First-principles data

orthorhombic SrIrAs2 [Cmcm, orthorhombic] was studied in r2SCAN meta-GGA, where its bulk modulus B0 equals 91 GPa.
orthorhombic BaPtCd2 [Cmcm, orthorhombic] was studied in r2SCAN meta-GGA, where its bulk modulus B0 equals 45 GPa.
Within r2SCAN+rVV10, SbAsP2 [Cm] is found to have a bulk modulus B0 of 30 GPa.
monoclinic AgGeTaO5 [C2/c, monoclinic] was studied in r2SCAN meta-GGA, where its bulk modulus B0 equals 101 GPa.
Within r2SCAN meta-GGA, tetragonal ScPd2In7 [I4/mmm, tetragonal] is found to have a bulk modulus B0 of 78 GPa.
RhGeO4 [I41md] was studied in r2SCAN meta-GGA, where its bulk modulus B0 equals 258 GPa.
orthorhombic Zr2Ru [Cmcm, orthorhombic] was studied in r2SCAN meta-GGA, where its bulk modulus B0 equals 140 GPa.
Within r2SCAN meta-GGA, tetragonal Ca2Pt7InP3 [I-4m2, tetragonal] is found to have a bulk modulus B0 of 163 GPa.
tetragonal Zn2MnO4 [P4_322, tetragonal] was studied in r2SCAN+U, where its bulk modulus B0 equals 184 GPa.
tetragonal ScAl2Sn [I4/mmm, tetragonal] was studied in r2SCAN meta-GGA, where its bulk modulus B0 equals 84 GPa.
monoclinic K2SnP2O7 [P2_1/c, monoclinic] was studied in r2SCAN meta-GGA, where its bulk modulus B0 equals 32 GPa.
Within r2SCAN meta-GGA, HoCo3B2 [P6/mmm] is found to have a bulk modulus B0 of 212 GPa.
monoclinic Zr2RuSi2 [C2/m, monoclinic] was studied in r2SCAN meta-GGA, where its bulk modulus B0 equals 169 GPa.
Pt2AuZn6 [C2/m] was studied in r2SCAN meta-GGA, where its bulk modulus B0 equals 144 GPa.
Within r2SCAN meta-GGA, orthorhombic Hf3Zr6N [Cmc2_1, orthorhombic] is found to have a bulk modulus B0 of 111 GPa.
Within r2SCAN+rVV10, SrCaMgSbP [Cmc21] is found to have a bulk modulus B0 of 44 GPa.